Compound; System; Functional; IAO-derived charge on the bismuth atom [e]; Mean intrinsic atomic orbital charge per pyrazole ligand [e]; Average IAO charge per water ligand [e]; max q_IAO(H) [e]
triply charged cation [Bi(C3H4N2)2(H2O)6]³⁺ in water; "distorted dodecahedral, singlet, ligand bound by 2 ring N, protonated at ring N ×2; ligand, in any protonation state: pyrazole"; ωB97M-V/SMD//B3LYP-D4 with no outer waters; 1.75; 0.25; 0.12; 0.435